First-principles data

## K$_3$HgNp$_2$O$_9$ [P-3m1, trigonal]
r2SCAN results
nearest neighbours (Np–O): 1.96 Å
nearest neighbours (Hg–O): 2.33 Å
nearest neighbours (K–O): 2.99 Å

## Ca4Bi2O9 [P21/c]
r2SCAN results
nearest neighbours (Bi–O): 2.05 Å
nearest neighbours (Ca–O): 2.25 Å

## KCoRhCl6 [C2]
r²SCAN+U+rVV10 results
nearest neighbours (Rh–Cl): 2.34 Å
nearest neighbours (Co–Cl): 2.44 Å
nearest neighbours (K–Cl): 3.07 Å

## Y$_6$Zn$_2$Sb [Immm, orthorhombic]
r2SCAN results
nearest neighbours (Zn–Zn): 2.57 Å
nearest neighbours (Y–Zn): 2.88 Å
nearest neighbours (Y–Sb): 3.12 Å

## Tl$_2$UZr$_2$Se$_6$ [C2/m, monoclinic]
r²SCAN+rVV10 results
nearest neighbours (Zr–Se): 2.73 Å
nearest neighbours (U–Se): 2.88 Å
nearest neighbours (Tl–Se): 3.22 Å

## MgAu2Zn4 [R-3m]
r2SCAN results
nearest neighbours (Au–Zn): 2.56 Å
nearest neighbours (Mg–Zn): 2.73 Å

## YAg$_3$Sc$_2$Se$_6$ [C2/m, monoclinic]
r2SCAN results
nearest neighbours (Sc–Se): 2.73 Å
nearest neighbours (Ag–Se): 2.80 Å
nearest neighbours (Y–Se): 2.86 Å

## Cs$_{11}$K$_3$ [Immm, orthorhombic]
r2SCAN results
nearest neighbours (K–K): 4.68 Å
nearest neighbours (Cs–Cs): 4.76 Å
nearest neighbours (Cs–K): 5.04 Å

## CaCu$_3$Mn$_2$Ru$_2$O$_{12}$ [C2/m, monoclinic]
r²SCAN+U results
nearest neighbours (Cu–O): 1.89 Å
nearest neighbours (Ru–O): 1.94 Å
nearest neighbours (Mn–O): 1.96 Å
nearest neighbours (Ca–O): 2.54 Å

## NbWMo$_2$ [Fm-3m, cubic]
r2SCAN results
nearest neighbours (Nb–Mo): 2.76 Å
nearest neighbours (W–Mo): 2.76 Å

## Zr4GaC2As [P-6m2]
r2SCAN results
nearest neighbours (Zr–C): 2.33 Å
nearest neighbours (Zr–As): 2.75 Å
nearest neighbours (Zr–Ga): 2.96 Å

## Cu10Sn3 [P63/m]
r2SCAN results
nearest neighbours (Cu–Cu): 2.54 Å
nearest neighbours (Cu–Sn): 2.64 Å